According to r2SCAN ΔSCF, an O atom (neighbours Zn at 1.95 Å (which has 4 O), Zn at 1.95 Å (4 O), In at 2.14 Å (6 O), In at 2.29 Å (4 O); 3.68 Å from the defect) at an O vacancy holding one H (charge -1; as H on metal; the missing O was bonded to 2 In and 1 Zn; nearest metals In at 1.5 Å, In at 1.8 Å, Zn at 2.1 Å, Ga at 3.3 Å and Zn at 3.5 Å) in low-density amorphous structure of InGaZnO4 at 5.24 grams per cubic centimetre (remark: not checked against measurements; a learned potential made the glass; it may ionize in a larger cell; metals trap two of the electrons, and in HSE06 such forms are almost never as stable as charge +1; without the cell's charged background, about 0.2 eV higher per unit of positive charge) has an O 1s core-level binding energy shift relative to the O average in the defect-free film of 0.01 eV.
At the HSE06 hybrid DFT level, a Si vacancy near the SiO2/Si(111) interface (0.7 Å from interface 2 into the Si, bonds to 1 O and 3 Si) (remark: one site in one model; not converged with the cell's size; this method missed its lab check) shows a vertical (Franck–Condon) transition level from charge state 0 to -1, above EV of Si of 1.06 eV, a structural relaxation energy after vertical charging, q = 0 to q = -1 of 0.17 eV, a vertical (Franck–Condon) transition level from charge state -1 to 0, above EV of Si of 0.71 eV, a structural relaxation energy after vertical charging, q = -1 to q = 0 of 0.18 eV and a mass-weighted displacement ΔQ between charge states 0 and -1 of 1.6 amu^½ Å.
At the HSE06 on r2SCAN+rVV10 geometries level, polar orthorhombic (Pca21) ZrO2 with Ba on 6.25% of the cation sites and compensating vacancies on 3.12% of the O sites ((001) film at 0% biaxial strain, one quasi-random Zr30Ba2O62 cell, lowest unconstrained path found for polarization reversal in 32 formula units) (remark: not checked against measurements) shows an energy barrier for polarization reversal of 33.5 meV per formula unit.
At the HSE06 on r2SCAN geometries level, an O atom (bonded to 3 In and 1 Zn at 1.87 to 2.23 Å) in a-In–Ga–Zn–O with cation ratio In:Ga:Zn = 2:1:3 (non-defective cell, melt-quench realization 5) (remark: such values missed their lab check; a learned potential made the glass) shows an oxygen-17 quadrupolar coupling C_Q of 2.34 MHz.
According to optB88-vdW//rev-vdW-DF2, H2 adsorbed on Ni/Si-terminated NiSi(111) precovered with 1.9 (EtCp) per nm² (1.54 nm² cell) (remark: the same calculation in rev-vdW-DF2 missed its lab check on clean surfaces) has an E_ads (negative if bound) of -0.12 eV.
According to HSE06 hybrid DFT, O vacancy with added S near the amorphous HfO2/amorphous InGa3Zn2O8 interface (z = 0.7 Å into amorphous InGa3Zn2O8, with z = 0 at interface 1) (remark: one site in one model) has a net spin polarization N↑ − N↓ in charge state +5 of 1 μ_B, a nearest-neighbor distance of the S atom, to O, charge state +5 of 1.484 Å, a Q(S) from IAO analysis, charge state +5 of 1.23 e and a largest Hirshfeld-projected spin on any one atom, an S atom, charge state +5 of 0.45 μ_B.
According to rev-vdW-DF2, gaseous Ta(C5Me5)2H3 (derived from the crystal (space group P21/c, 8 formula units per primitive cell)) has a net dipole moment of 2.57 D and an average length of the Ta–C bonds of 2.412 Å.
At the LC-ωPBE-D3(BJ)/SMD//B3LYP-D4 with no outer waters level, the aqueous conversion of [La(C6H5O2)(H2O)8]²⁺ (tricapped trigonal prismatic, singlet, ligand bound by 1 phenolic O, protonated at phenolic O) to [La(C6H5O2)(H2O)7]²⁺ (square antiprismatic, singlet, ligand bound by 1 phenolic O, protonated at phenolic O) (balanced by liquid water; ligand, in any protonation state: catecholate) (remark: not checked against measurements) shows a standard free energy change ΔG° at 25 °C of -10.3 kJ mol⁻¹.
At the HSE06 hybrid DFT level, a pair made of a substitutional nitrogen dopant and a substitutional selenium dopant in diamond cubic Si in Fd-3m, no. 227 (lowest-energy structure taken separately for each charge) shows a minimum eigenvalue of the elastic dipole tensor P(q = +1), electron chemical potential at the VBM (positive for a defect that expands the host) of -18.2 eV, a middle of the three eigenvalues of the elastic dipole P, charge state q = +1, Fermi level pinned at the VBM, P > 0 for expansion of -18.2 eV and a highest principal component of the elastic dipole tensor, P_max (charge state +1, Fermi level at the valence band maximum, positive for expansion of the host) of 5.8 eV.
At the HSE06 ΔSCF on r2SCAN+rVV10 geometries level, an N atom (in a molecule with no bond to the surface; bonded to 2 C and Si; accepting an H bond from O) of intact adsorbed SiMe3(NMe2) on hydroxylated α-Al2O3(0001), with 15.3 bridging OH per nm² (coverage 0.73 per nm²) (remark: not checked against measurements) shows a binding-energy offset of the N 1s XPS peak from that of N bonded to 2 C and one Si in gas-phase N-(trimethylsilyl)dimethylamine of -0.50 eV.
According to harmonic transition-state theory on RPBE//rev-vdW-DF2, HCOOH* + F* → HCOO* + HF* on Ir(211) predosed to 12.8 F per nm² (surface cell area 1.09 nm²) (remark: the layer rearranges into a higher form than its reference, and a lower one may exist; an adsorbed state may be short-lived) has a log10 of the reverse reaction rate per site in s⁻¹ at unit coverages and 300 °C of 11.1.
According to rev-vdW-DF2 on r2SCAN+rVV10 geometries, the reaction Sr-O + H2 → Sr-H + H-O of one molecule with one Sr-O bond in non-crystalline SrTiO3 (min. found across such bonds) (remark: barely checked against measurements; a learned potential made the glass; probably about 0.2 eV too low, to judge by coupled cluster on molecules; the search is unsure in glasses with a metal; reducing the cations instead may be far more favourable; the attacked bond doesn't fully break) has a ΔE‡ (relative to the separated gas molecule and glass) of 0.38 eV.
According to DFT (PBEsol), diffusion of the interstitial O along the coincidence interface of C54 TiSi2(001) with bcc Ta(110) (matched at 6:15 surface cells, rotated by 10.7°, Ta strained by 1.6% and 0.2%, with a the shortest axis and c the longest) (remark: the same calculation in r2SCAN missed its lab check; an idealized interface; the defect probably lies lower away from the interface) has a defect segregation energy, E_seg, from the TiSi2 bulk to the boundary (negative for attraction) of -2.71 eV.
According to transition-state theory on r2SCAN+rVV10, a single W adatom on Mo(110) with Ir in a quarter of its top layer (remark: not checked against measurements; the added element's arrangement is assumed) has a hopping rate per path in the easiest direction at 25 °C of 1.1e-11 s⁻¹, a hopping rate per path in the easiest direction at 100 °C of 5.4e-07 s⁻¹, a hopping rate per path in the easiest direction at 250 °C of 0.12 s⁻¹ and a hopping rate per path in the easiest direction at 400 °C of 110 s⁻¹.
According to optB86b-vdW, a 5-layer stack of InSe in AbbA CaaC AbbA BccB CaaC stacking (sites lettered from the bottom, anions in capitals) (remark: not checked against measurements) has a lattice parameter fixed to that of the isolated monolayer of 4.022 Å, an out-of-plane potential difference (top minus bottom, in vacuum) of -11.6 mV and a 2D electric polarization along the upward surface normal of -0.103 pC/m.
At the RPBE on r2SCAN geometries level, Cd in solid solution in RuSi in Pm-3m, no. 221 (element-rich limits at μi = μi(pure element) or where a vacancy formation energy reaches zero, other compounds neglected) (remark: the same calculation in r2SCAN missed its lab check; may not be converged with the cell's size; this route is in doubt) shows an equilibrium activation energy for diffusion by the Ru vacancy mechanism, relative to its most stable site (Ru-rich limit) of 6.38 eV, an activation energy for Si-vacancy-mediated diffusion at equilibrium under Ru-rich conditions, referenced to the most stable site of 2.02 eV, an activation energy for Ru-vacancy-mediated diffusion at equilibrium under Si-rich conditions, referenced to the most stable site of 4.97 eV and an equilibrium activation energy for diffusion by the Si vacancy mechanism, relative to its most stable site (Si-rich limit) of 2.49 eV.
According to optB88-vdW//rev-vdW-DF2, Si2H6(ads) → SiH3SiH2(ads) + H(ads) on WSi2(112) (tetragonal, Si termination, O precoverage 12.9 nm⁻²) (surface cell area 1.24 nm²) (remark: not checked against measurements; the surface itself rearranges; may include a further rebuilding of the surface) has a reaction energy for separately adsorbed reactants and products of -0.14 eV.
According to r2SCAN meta-GGA, a freestanding NW (wire axis ∥ [10-10], D = 0.78 nm) of Ti in P6_3/mmc, no. 194 (14 atoms per period) (remark: partly reconstructed from the ideal cut; a lower magnetic state may have been missed; magnetic here, unlike the bulk, perhaps spuriously; functionals differ widely on its moments) has a g(EF), electronic density of states per atom at the Fermi level of 0.891 states/(eV atom).
According to r2SCAN ΔSCF on r2SCAN+rVV10 geometries, a C atom (in C5HF6O2; bonded to O and 2 C; one of 2 alike) of reacted hexafluoroacetylacetone (enol) (split into C5HF6O2 (on Hf) and H (on O)) on hydroxylated m-HfO2(001) at a bridging OH coverage of 7.6 nm⁻² (0.95 nm⁻² coverage) (remark: not checked against measurements; other products may be lower) has an initial-state part of the C 1s shift (relative to C bonded to O and 2 C in gaseous Hhfac, a mean over 2 such atoms) of -0.64 eV.
At the HSE06 on r2SCAN geometries level, a Ga atom (neighbours O at 1.82, 1.86, 1.89 and 1.94 Å; nearest metal In at 3.01 Å; 1.73 Å from the defect) at an O vacancy (charge +2; the missing O was bonded to 3 Ga; nearest metals Ga at 1.7 Å, Ga at 2.3 Å, Ga at 2.3 Å, Ga at 3.4 Å and Ga at 3.6 Å) in a-In–Ga–Zn–O with cation ratio In:Ga:Zn = 1:4:1 (remark: such values missed their lab check; a learned potential made the glass) shows a ⁷¹Ga C_Q of 25.2 MHz and an asymmetry parameter η of the electric field gradient tensor of 0.69.
According to HSEsol, a pair made of vanadium substituting for silicon and a carbon-site vacancy in 4H-SiC (lowest-energy structure taken separately for each charge) (remark: the spin is unsure; not checked against measurements) has a donor level (1+/0) above Ev of 1.51 eV, a dε(+1/0)/dP, referenced to the VBM of -7 meV/GPa and a d[EC − ε(+1/0)]/dP of 10 meV/GPa.
According to DFT (PBEsol), the band of the C-C stretch of CH bonded to two C and Hf (mixed with the bend of CH bonded to two C and Hf; 2 modes per cell) at the reacting site after the step O-H* + HfCp(NMe2)3 → O-Hf(C5H5)(NMe2)2* + HNMe2 on hydroxylated (101) face of α-cristobalite SiO2 with 4.9 OH nm⁻² present as single silanols (cell area 1.6 nm²) (remark: the product may have lower forms) has an avg. bond length (stretching bonds) of 1.419 Å.
According to ωB97M-V/SMD//B3LYP-D4, the aqueous oxidation of the Si-H bond of Si(SiH3)F2-H (a cluster model of silicon) by ClO⁻ (3 further explicit waters, etchant at 1 mol/L, multistep oxidation) (remark: this method missed its lab check; only the oxidant's O transfer was searched, and its Cl transfer may be much faster) has a gas-phase electronic energy term in the Gibbs free energy barrier ΔG‡ at 25 °C of 64.6 kJ mol⁻¹, an implicit-solvent correction to the activation free energy at 25 °C of -2.0 kJ mol⁻¹, a zero-point correction to the Gibbs free energy barrier at 25 °C of -6.1 kJ mol⁻¹, a thermal enthalpy contribution to ΔG‡ at 25 °C of -0.3 kJ mol⁻¹ and a -TΔS term in the Gibbs free energy barrier at 25 °C of 0.6 kJ mol⁻¹.
At the r2SCAN+rVV10//rev-vdW-DF2 level, AlH(CH3)2* → AlH(CH3)* + CH3* on PF3-precovered (2.9 nm⁻²) Al/Ir-terminated IrAl(110) (surface cell area 1.02 nm²) (remark: the same calculation in rev-vdW-DF2 missed its lab check on clean surfaces' barriers; a bond is so stretched that an adsorbate may be little more than its pieces; the layer rearranges into a higher form than its reference, and a lower one may exist) shows a transition-state energy relative to the adsorbed reactant of 0.34 eV and an Ea,rev (from separately adsorbed products) of 0.77 eV.